Within r²SCAN, L12 ZrAl3 is found to have a plasma frequency of 6.89 eV, a rms Fermi velocity of 8.81 ×10⁵ m/s and a resistivity times mean free path of 9.70 ×10⁻¹⁶ Ω m².